Q: What does r2SCAN give for indium replacing mercury in cubic Rb2NaHgF6 (No. 225) (substituted fraction x = 1/4)?
A: The lattice parameter a is 8.748 angstrom, the doped-site bond distance d_avg, averaged over the 6 nearest neighbours is 2.082 angstrom and the atomic volume change ΔΩ/Ω0 is -0.938 %.

Task: estimate the r2SCAN result for manganese replacing iridium (4-fold site) in orthorhombic Ca2Ir3PtSi4 (No. 21) (substituted fraction x = 1/9).
Answer: lattice parameter a 5.768 angstrom, cell parameter along the b axis 5.786 angstrom, unit cell dimension c 10.14 angstrom, doped-site bond distance d_avg, averaged over the 4 nearest neighbours 2.531 angstrom and atomic volume change ΔΩ/Ω0 0.625 %

Q: What does r2SCAN give for orthorhombic Hf2NiC (No. 63)?
A: The lattice parameter a is 3.342 angstrom, the cell parameter along the b axis is 20.29 angstrom, the unit cell dimension c is 3.394 angstrom, the theoretical density is 12.34 g/cm³, the mean nearest-neighbour (NN) spacing is 2.279 angstrom and the shortest interatomic distance is 2.236 angstrom.

Q: What does r2SCAN give for tetragonal Sr2Mg5In3 (No. 115)?
A: The lattice parameter a is 4.687 angstrom and the unit cell dimension c is 13.08 angstrom.

Task: estimate the r2SCAN result for molybdenum replacing aluminum in double perovskite Sr2AlTaO6 (substituted fraction x = 1/4).
Answer: lattice parameter a 7.868 angstrom, doped-site bond distance d_avg, averaged over the 6 nearest neighbours 2.024 angstrom and atomic volume change ΔΩ/Ω0 2.858 %

Q: What does r2SCAN give for antimony replacing selenium in monoclinic Sc4SeTe5 (No. 12) (substituted fraction x = 1/4)?
A: The lattice parameter a is 17.83 angstrom, the cell parameter along the b axis is 4.074 angstrom, the unit cell dimension c is 8.291 angstrom, the doped-site bond distance d_avg, averaged over the 6 nearest neighbours is 2.922 angstrom and the atomic volume change ΔΩ/Ω0 is 0.754 %.

Q: What does r2SCAN give for tetragonal Cu2HgSnS4 (No. 121)?
A: The lattice parameter a is 5.593 angstrom and the unit cell dimension c is 10.92 angstrom.
In experiments on Cu2HgSnS4 (I-42m), a = 5.566, c = 10.88 Å (stannite, 300 K).

Task: estimate the PBEsol result for arsenic replacing nickel in β-NiMn (substituted fraction x = 1/16).
Answer: lattice parameter a 2.872 angstrom, doped-site bond distance d_avg, averaged over the 8 nearest neighbours 2.509 angstrom and atomic volume change ΔΩ/Ω0 0.349 %

Task: estimate the PBEsol result for a (100) film of SrCa2Zn2 (about 9 Å thick (on the ordered crystal's own axes)).
Answer: lattice parameter a 4.229 angstrom, cell parameter along the b axis 16.27 angstrom, mean nearest-neighbour (NN) spacing 2.915 angstrom and thickness t measured between outermost atomic centres 6.967 angstrom

Task: estimate the r2SCAN result for Zn substituting for Pd (next to 3 Au, 5 Mg and 4 Pd) in Mg4Pd5Au4 (P-1) (1 in 10).
Answer: lattice parameter a 4.063 angstrom, cell parameter along the b axis 7.495 angstrom, unit cell dimension c 7.457 angstrom, doped-site bond distance d_avg, averaged over the 12 nearest neighbours 2.818 angstrom and atomic volume change ΔΩ/Ω0 0.099 %

Task: estimate the r2SCAN result for tetragonal Zr3Co2Ag (No. 123).
Answer: lattice parameter a 3.151 angstrom, theoretical density 8.025 g/cm³, mean nearest-neighbour (NN) spacing 2.776 angstrom and Ag–neighbour distance averaged over the 12 closest atoms 3.073 angstrom

Task: estimate the r2SCAN result for strontium replacing lanthanum in orthorhombic La2Pt3GaSi4 (No. 21) (substituted fraction x = 1/6).
Answer: lattice parameter a 6.057 angstrom, cell parameter along the b axis 6.068 angstrom, unit cell dimension c 10.02 angstrom, doped-site bond distance d_avg, averaged over the 16 nearest neighbours 3.288 angstrom and atomic volume change ΔΩ/Ω0 0.118 %

Q: What does r2SCAN give for tetragonal SrCa2Au3 (No. 123)?
A: The lattice parameter a is 3.673 angstrom, the unit cell dimension c is 10.98 angstrom, the theoretical density is 8.503 g/cm³, the mean nearest-neighbour (NN) spacing is 3.139 angstrom and the shortest interatomic distance is 3.098 angstrom.

Task: estimate the r2SCAN result for Cd substituting for Al in CaMgAl4 (F-43m) (3.12% Cd).
Answer: lattice parameter a 7.834 angstrom

Q: What does rVV10 give for monoclinic SnTe2 (No. 12)?
A: The lattice parameter a is 7.710 angstrom, the cell parameter along the b axis is 4.454 angstrom and the unit cell dimension c is 5.735 angstrom.

Q: What does r2SCAN give for Sb substituting for Se (4-fold site) in Rb2ThAg2Se4 (C2/m) (25% Sb)?
A: The lattice parameter a is 16.31 angstrom, the cell parameter along the b axis is 4.220 angstrom, the unit cell dimension c is 8.466 angstrom, the doped-site bond distance d_avg, averaged over the 4 nearest neighbours is 2.912 angstrom and the atomic volume change ΔΩ/Ω0 is 4.538 %.

Task: estimate the r2SCAN result for N substituting for C (site 1 of 3) in Zr4NbC5 (R-3m) (2.86% N).
Answer: lattice parameter a 3.293 angstrom, unit cell dimension c 40.37 angstrom, doped-site bond distance d_avg, averaged over the 6 nearest neighbours 2.344 angstrom and atomic volume change ΔΩ/Ω0 -0.215 %

Task: estimate the r2SCAN result for Be2Hf (Cmmm).
Answer: lattice parameter a 3.776 angstrom, cell parameter along the b axis 6.540 angstrom, unit cell dimension c 3.173 angstrom, theoretical density 8.330 g/cm³, mean nearest-neighbour (NN) spacing 2.351 angstrom and Hf–neighbour distance averaged over the 12 closest atoms 2.696 angstrom
Experimentally, Be2Hf (P6/mmm) has a density of 8.322 g/cm³ (X-ray density).

Q: What does HSE06 give for tetragonal ScGeTaO6 (No. 102)?
A: The lattice parameter a is 4.644 angstrom, the unit cell dimension c is 9.121 angstrom, the theoretical density is 6.660 g/cm³, the mean nearest-neighbour (NN) spacing is 1.924 angstrom and the shortest interatomic distance is 1.888 angstrom.

Q: What does r2SCAN give for gallium replacing silicon (site 3 of 3) in rhombohedral Si7CGe6 (No. 146) (substituted fraction x = 1/14)?
A: The lattice parameter a is 10.02 angstrom, the unit cell dimension c is 9.339 angstrom, the doped-site bond distance d_avg, averaged over the 4 nearest neighbours is 2.406 angstrom and the atomic volume change ΔΩ/Ω0 is 0.439 %.

Task: estimate the r2SCAN result for palladium replacing cobalt in tetragonal CoSn2 (No. 140) (substituted fraction x = 1/8).
Answer: lattice parameter a 6.341 angstrom, unit cell dimension c 5.483 angstrom, doped-site bond distance d_avg, averaged over the 10 nearest neighbours 2.800 angstrom and atomic volume change ΔΩ/Ω0 1.986 %

Q: What does r2SCAN give for manganese replacing cobalt in cubic ZrRuCoGa (No. 216) (dopant: Mn, 12.5%) (remark: doubtful)?
A: The lattice parameter a is 6.175 angstrom, the doped-site bond distance d_avg, averaged over the 8 nearest neighbours is 2.731 angstrom and the atomic volume change ΔΩ/Ω0 is 1.595 %.

Task: estimate the r2SCAN+D3(BJ) result for arsenic replacing sulfur in trigonal Pt2SSeTe2 (No. 164) (substituted fraction x = 1/6).
Answer: lattice parameter a 3.871 angstrom, unit cell dimension c 20.11 angstrom, doped-site bond distance d_avg, averaged over the 3 nearest neighbours 2.523 angstrom and atomic volume change ΔΩ/Ω0 0.588 %

Task: estimate the r2SCAN result for Na substituting for Mg in MgO2 (Pa-3) (1 in 16).
Answer: lattice parameter a 4.859 angstrom, doped-site bond distance d_avg, averaged over the 6 nearest neighbours 2.256 angstrom and atomic volume change ΔΩ/Ω0 1.564 %

Q: What does r2SCAN give for manganese replacing vanadium in paramontroseite VO2 (No. 62) (dopant: Mn, 25%)?
A: The lattice parameter a is 9.252 angstrom, the cell parameter along the b axis is 2.843 angstrom, the unit cell dimension c is 4.780 angstrom, the doped-site bond distance d_avg, averaged over the 6 nearest neighbours is 1.900 angstrom and the atomic volume change ΔΩ/Ω0 is -0.688 %.

Q: What does r2SCAN give for lead replacing scandium (site 2 of 2) in monoclinic YSc4In2N7 (No. 12) (substituted fraction x = 1/8)?
A: The lattice parameter a is 10.80 angstrom, the cell parameter along the b axis is 3.298 angstrom, the unit cell dimension c is 9.921 angstrom, the doped-site bond distance d_avg, averaged over the 6 nearest neighbours is 2.429 angstrom and the atomic volume change ΔΩ/Ω0 is 2.789 %.

Q: What does HSE06 give for orthorhombic MgMoO4 (No. 63)?
A: The lattice parameter a is 5.729 angstrom, the cell parameter along the b axis is 8.664 angstrom and the unit cell dimension c is 6.421 angstrom.

Q: What does r2SCAN give for D88 Ti5Si3?
A: The lattice parameter a is 7.448 angstrom and the unit cell dimension c is 5.116 angstrom.
Experimentally, it has a = 7.465, c = 5.162 Å (Mn5Si3 type).

Q: What does r2SCAN give for La3Si2C2 (I4/mmm)?
A: The lattice parameter a is 3.882 angstrom, the unit cell dimension c is 20.12 angstrom, the theoretical density is 5.442 g/cm³, the mean nearest-neighbour (NN) spacing is 2.257 angstrom and the shortest interatomic distance is 1.820 angstrom.

Q: What does PBEsol give for B2 MnRh?
A: The lattice parameter a is 2.987 angstrom.
In the lab, it shows a = 3.044 Å (β, CsCl type).

Task: estimate the r2SCAN result for zirconium replacing yttrium (14-fold site) in hexagonal Y6PtIn2 (No. 189) (substituted fraction x = 1/18).
Answer: lattice parameter a 8.647 angstrom, unit cell dimension c 3.893 angstrom, doped-site bond distance d_avg, averaged over the 2 nearest neighbours 2.669 angstrom and atomic volume change ΔΩ/Ω0 -1.058 %

Q: What does PBEsol give for cobalt replacing niobium in tetragonal perovskite KNbO3 (dopant: Co, 25%)?
A: The lattice parameter a is 3.967 angstrom, the unit cell dimension c is 3.910 angstrom, the doped-site bond distance d_avg, averaged over the 6 nearest neighbours is 1.900 angstrom and the atomic volume change ΔΩ/Ω0 is -3.848 %.